Calculated properties

Within r²SCAN molecular dynamics, the recoil ejection of F from the surface of Cl-passivated Si(100)-2×1 (one Cl on every dimer atom) after Cl-to-F exchange at an areal density of 5.1 nm⁻² (F recoil perpendicular to and away from the surface, site 0.42 Å below the outermost atom, 1 F–Si surface bond, cell area 1.18 nm², 0 K) (remark: this method missed its lab check on differences between elements' cohesive energies) is found to have a threshold recoil energy of 6.75 eV and a ratio of the threshold recoil energy to the frozen-atom removal energy of 1.18.

Within r²SCAN molecular dynamics, the recoil ejection of H from the surface of α-cristobalite SiO2(101) with 4.9 OCH3 per nm² (outward normal impulse on an outermost hydrogen atom bound to 1 surface carbon atom, 1.63 nm² simulation cell at 0 K) (remark: not checked against measurements) is found to have a threshold recoil energy of 4.83 eV and a ratio of the threshold recoil energy to the frozen-atom removal energy of 1.04.